r2SCAN predicts that Hg substituting for In in BaInO3 (Pm-3m) (1 in 7) has a lattice constant a of 4.212 Å, a mean distance from the doped site to its 6 nearest neighbours of 2.036 Å and a change in volume per atom of -0.479 %. r2SCAN gives YVGe (P4/nmm) a density of states within about 0.4 eV of the Fermi level of 0.571 states/eV per atom, a spin polarisation near the Fermi level of 19.27 % and a largest spin moment on one atom of 0.212 μB. LDA gives the (10-10) face of Pt3Te2 (#155) (7.8 Å film) a density of states within about 0.2 eV of the Fermi level of 0.438 states/eV per atom. LDA gives palmierite-type Ba3Nb2O8 a theoretical widest gap near the Fermi level of 4.495 eV and a theoretical gap between filled and empty levels of 4.495 eV.